DFT results

PBE0-D3(BJ) gives gaseous SnH3Me a Sn-H bond distance, center to ligand of 1.711 angstrom, a Sn-C bond distance, center to ligand of 2.140 angstrom, an IAO partial charge of the central Sn atom of 0.71 e and a QTAIM charge on the central Sn of 1.44 e.